1. single As vacancy near where HfO2 meets the In-terminated (001) face of InAs, 1.9 Å into the InAs from interface 1, the upper cation-terminated (001) face of InAs against HfO2, at a site bonded to 4 In: HSE06 (remark: one site in one model; a metastable level; not converged with the cell's size; this method missed its lab check) ε(+2/+1) − E_VBM, InAs 0.00 eV, depth of the (+2/+1) level below the InAs conduction band minimum 0.25 eV, (+2/+1) charge transition level above the a-HfO2 VBM 2.48 eV, (+2/+1) charge transition level below the CBM of amorphous HfO2 3.08 eV
2. In dangling bond (backed by two As and two O) with Si in place of the In near the interface of Al2O3 on In-terminated InAs(001), 1.0 Å into the InAs from interface 1, the upper cation-terminated (001) face of InAs against Al2O3: HSE06 (remark: one site in one model; one charge is only metastable; this method missed its lab check) ε(+2/+1) − E_VBM, InAs 1.09 eV